Calculated properties

compound, case, theory, remark, result
oxidative attack of H2O2 together with NH3 on the Si–Si bond of the silicon model cluster Si(SiH3)3-SiH3 in water, "3 further explicit waters, etchant at 1 mol/L, its parts already together, multistep oxidation", ωB97M-V/C-PCM//B3LYP-D4, this method missed its lab check; the vibrations don't confirm a saddle, "Gibbs energy of the first transition state relative to the separated reactants (Si-O forms, 25 °C) 68.3 kJ/mol"
aqueous cleavage of the Si-H bond of Si(OSiH3)(SiH3)2-H (a cluster model of silicon's native oxide) by F⁻ with NH4⁺, "3 further explicit waters, etchant at 1 mol/L, its parts already together, associative path", ωB97M-V/SMD//B3LYP-D4, "this method missed its lab check; no saddle was found, so a constrained structure stands in for it", "Gibbs energy of the first transition state relative to the separated reactants (Si-F forms, 25 °C) 53.8 kJ/mol"
"the aqueous cleavage of the Si-Si bond of SiHF-Si on an edge of a ten-atom cage cut from silicon and capped with H, as on a (100) face (a cluster model of silicon) by OH⁻ with N(CH3)4⁺", "3 further explicit waters, etchant at 1 mol/L, its parts already together, associative path", ωB97M-V/SMD//B3LYP-D4, "this method missed its lab check; no saddle was found, so a constrained structure stands in for it", "Gibbs energy of the first transition state relative to the separated reactants (Si-O forms and H transfer, 25 °C) 23.9 kJ/mol; Gibbs energy of the second transition state relative to the separated reactants (Si-Si breaks, 25 °C) -26.1 kJ/mol"
aqueous Si-C hydrolysis of low-k OSG (cluster model SiF3-CH3), "1 further explicit water, in pure water, associative path", r2SCAN-D4/SMD//B3LYP-D4, this method missed its lab check; a structure keeps a stray imaginary mode, "Gibbs energy of the first transition state relative to the separated reactants (Si-O forms, 25 °C) 32.6 kJ/mol"